Calculated properties

compound	space group	case	method	remark	result
pair of neutral He and Hg atoms in vacuum	-	zero of energy at infinitely separated atoms, lowest electronic state obtained	scalar-relativistic ωB97M-V	not checked against measurements	interaction energy at a separation of 0.8 Å 59.92 eV; interaction energy at a separation of 0.9 Å 38.81 eV; interaction energy at a separation of 1 Å 25.65 eV; interaction energy at a separation of 1.1 Å 17.26 eV; interaction energy at a separation of 1.2 Å 11.83 eV; interaction energy at a separation of 1.3 Å 8.266 eV
Si	-	vacancy-mediated N diffusion on the Si sublattice, path: the lowest for long-range travel, charge -1	r2SCAN	it may have changed its form; this method missed its lab check	E$_m$ at -2% biaxial (001) in-plane strain, most favourable orientation 2.779 eV
Ru(0001)-p(2×2)-O (θ = 1/4, hcp sites)	-	Si atom (in Cl2Si; bonded to 2 Cl, and to O and Ru of the surface) of reacted SiHCl3 (split into Cl2Si (on O and Ru), H (on Ru) and Cl (on Ru)), at a coverage of 0.99/nm²	r2SCAN ΔSCF on r2SCAN+rVV10 geometries	its lab check passed, but had no case like this; other products may be lower	Si 2p3/2 BE (vs. E$_F$, one-point calibration to experiment) 100.65 eV
O⁻ production by DEA to gas-phase SiO(OH) with Si(OH) as the neutral fragment	-	-	r2SCAN-D4//ωB97X-D3(BJ)	not checked against measurements	thermochemical onset at 0 K 4.42 eV
amorphous 4:1:1 indium-gallium-zinc oxide	-	In atom (bonded to 5 O; 3.48 Å from the defect) at an O vacancy holding one H (charge +1; as H on metal; the missing O was bonded to 3 In and 1 Ga; nearest metals In at 2.2 Å, In at 2.3 Å, Zn at 2.8 Å, In at 2.8 Å and Ga at 3.3 Å)	r2SCAN	not checked against measurements; a learned potential made the glass; without the cell's charged background, about 0.2 eV higher per unit of positive charge; with the core hole its sign may differ	initial-state In 1s core-level binding energy shift relative to the In average in the defect-free film -0.22 eV; In 1s binding energy shift in the initial-state approximation, relative to the same atom without the defect 0.01 eV
the reaction CH3N* → CH2N* + H* on Mo(111)	-	-	optB88-vdW//rev-vdW-DF2	the same calculation in rev-vdW-DF2 missed its lab check	E$_a$ from the adsorbed reactant 0.52 eV
anatase-type TiO$_2$ containing 1 oxygen vacancy and 2 Ti-site Al for every 24 formula units	-	lowest-energy config. found, stress σ = 0	r2SCAN+rVV10	this method missed its lab check; these methods wrongly put other TiO2 phases below rutile	energy difference ΔE relative to the rutile structure -2.9 meV per formula unit
unsupported 8-cation-layer HfO$_2$ (110) slab cleaved from the monoclinic P21/c phase	-	H$_2$O coverage of 2 per 38 Å² on each side	one-shot HSE06 on r2SCAN+rVV10 orbitals and geometries	the same calculation in r2SCAN+rVV10 missed its lab check	γ$_{surf}$ (mean of both faces, relative to the crystal and free H2O at 0 K) 0.18 J m⁻²; ΔE$_{ads}$ per H$_2$O vs. the bare slab (exothermic if negative) -1.576 eV
gaseous SnCl3(OH)	-	name: trichloro(hydroxo)tin	ωB97M-V without VV10//ωB97X-D3(BJ)	not checked against measurements	rotationally averaged electronic polarisability in the static limit 12.3 Å3
amorphous In-Ga-Zn oxide (In:Ga:Zn = 1:4:1)	-	Zn atom (bonded to 5 O; to 4 O without the defect; 3.70 Å from the defect) at an O vacancy holding one H (charge -1; as H on metal; the missing O was bonded to 3 Ga; nearest metals Ga at 1.8 Å, Ga at 2.0 Å, Ga at 2.3 Å, In at 2.8 Å and Ga at 2.9 Å)	LAK on r2SCAN geometries	such values missed their lab check; a learned potential made the glass; metals trap two of the electrons, and in HSE06 such forms are almost never as stable as charge +1; includes a lasting rearrangement of the glass	⁶⁷Zn NQCC (C_Q) 27.9 MHz
ZrSiO$_4$	No. 141	P substituting for Si, lowest-energy structure taken separately for each charge	DD-r2SCAN	not checked against measurements	lowest eigenvalue of the elastic dipole tensor in charge state -1, with the Fermi level at the VBM (positive for lattice expansion) 4.9 eV; middle eigenvalue of the elastic dipole tensor, charge state -1, E$_F$ at the valence band maximum (positive for lattice expansion) 5.9 eV; highest principal component of the elastic dipole tensor, P$_{max}$ (charge state -1, Fermi level at the valence band maximum, positive for expansion of the host) 14.5 eV
amorphous InGaZnO$_4$ (a-InGaZnO$_4$)	-	O atom (bonded to 2 In, 1 Ga and 1 Zn; 3.49 Å from the defect) at interstitial H (charge -1; as a hydroxyl; nearest metals Ga at 2.3 Å, Ga at 2.4 Å, Zn at 2.4 Å, In at 2.6 Å and Zn at 2.7 Å)	LAK on r2SCAN geometries	such values missed their lab check; a learned potential made the glass; it may ionize in a larger cell; metals trap two of the electrons, and in HSE06 such forms are almost never as stable as charge +1; includes a lasting rearrangement of the glass	C_Q (e²qQ/h) of ¹⁷O -2.65 MHz
lead-doped HfO$_2$, monoclinic P21/c polymorph, 3.12% cation-site substitution, 1.56% of O sites vacant as compensation	-	relaxed lattice parameters and positions (zero stress), one Hf$_{31}$PbO$_{63}$ SQS, no configurational averaging	LDA	not checked against measurements	min(a$_{pc}$, b$_{pc}$, c$_{pc}$) 5.042 Å; intermediate axis length of the pseudocubic unit cell 5.161 Å; longest pseudocubic lattice constant 5.214 Å
amorphous SiO$_2$ after drying, with 1.4 free OH/nm² and exposed, strained Si centers	-	C atom (bonded to 2 H and 2 C) of intact adsorbed Si(nPr)(OMe)3, at a coverage of 0.69/nm²	PBEsol ΔSCF on r2SCAN+rVV10 geometries	not checked against measurements; one small patch, and a learned potential made the glass; the surface is metastable, as it has a lower form	core-level C 1s binding-energy shift (relative to C bonded to 2 H and 2 C in gaseous Si(nPr)(OMe)3) 0.65 eV
clean RuAl(110)	-	Cl atom (bonded to Si; one of 2 alike) of intact adsorbed Si2Cl6, at a coverage of 1.00/nm²	r2SCAN on r2SCAN+rVV10 geometries	at best metastable, as a reacted form is lower; a charge-transfer final state, so the main line may lie higher	net Bader charge of the core-ionized chlorine atom, core-hole charge included -0.10 e; screening electrons gained by the adsorbate with the core hole (Bader count, which overstates charge transfer) 0.85
W	No. 229	In substitutional	PBEsol + defect scattering theory	spin-orbit coupling would change it	specific residual resistivity (dilute limit) 8.03 μΩ cm per at.%
LaAuSb$_2$	No. 129	r2SCAN-relaxed structure	r2SCAN + spin-orbit coupling + Boltzmann transport with a constant mean free path	the same calculation in r2SCAN missed its lab check; without dispersion, so weakly bound layers or chains may lie too far apart; the mean Hall coefficient's sign depends on the scattering that is assumed; so anisotropic that a polycrystal's value can lie far from the mean	apparent carrier conc. n$_{Hall}$ at 295 K (from magnitude of avg. R$_H$) 2.18 ×10²² cm⁻³; Hall mobility at 295 K divided by the mean free path in nm 1.08 cm²/Vs
amorphous 10:1:1 indium-gallium-zinc oxide	-	O atom (bonded to 3 In and 1 Zn; 3.10 Å from the defect) at an O vacancy holding one H (charge -1; as H on metal; the missing O was bonded to 3 In; nearest metals Ga at 1.6 Å, In at 2.1 Å, In at 2.1 Å, In at 2.2 Å and In at 3.9 Å)	r2SCAN	such values missed their lab check; a learned potential made the glass; it may ionize in a larger cell; metals trap two of the electrons, and in HSE06 such forms are almost never as stable as charge +1	C_Q (e²qQ/h) of ¹⁷O 2.37 MHz; EFG asymmetry parameter η 0.78
otherwise clean Si(001)-2×1, with its top layer of Ge	-	reaction SiH2Cl* → SiHCl* + H* (decomposition of an adsorbed fragment; the group's H moves to a surface Ge atom that is three or more bonds from its site, and its Si atom bonds to a surface Ge atom that is three or more bonds from its site) at the two atoms of one dimer (Ge-SiH2Cl and Ge-Cl), 2.36 nm² cell	r2SCAN+rVV10	-	E$_{ZPE}$(TS) − E$_{ZPE}$(initial state) -0.05 eV
β-Si$_3$N$_4$(0001) with 6.0 NH$_2$/nm² and 6.0 NH/nm²	-	band of the scissor of NH2 bonded to Si (2 modes per cell) at the reacting site before the step N-H* + SiMe3Cl → N-SiMe2Cl* + CH4, A$_{cell}$ = 1.5 nm²	rev-vdW-DF2	such values missed their lab check in r2SCAN+rVV10	intensity-weighted average harmonic wavenumber 1479 cm^-1
gas-phase ion-pair formation e⁻ + SnMe2(SiH3) → SnMe(SiH3)⁺ (rearranged) + CH3⁻ + e⁻	-	-	B2GP-PLYP-D3(BJ)//ωB97X-D3(BJ)	not checked against measurements	thermochemical onset at 0 K 8.84 eV
gas-phase dissociation InMe2(SMe)⁻ → InMe(SMe) + CH3⁻	-	-	ωB97M-V//ωB97X-D3(BJ)	not checked against measurements	0 K dissociation energy 3.20 eV
gas-phase dissociative ionization e⁻ + AlMe2(OMe) → AlMe2⁺ + OCH3 + 2 e⁻	-	-	CCSD(T)//ωB97X-D3(BJ)	not checked against measurements	thermochemical onset at 0 K 11.26 eV
Cu	No. 225	unsupported Ø 0.85 nm nanowire with [111] axial orientation, made, 31 atoms in one repeat length	r2SCAN	-	fraction of bulk bonds broken in the ideal cut (bond cutoff 3.03 Å) 29 %; proportion of under-coordinated atoms in the unrelaxed, as-cut geometry 77 %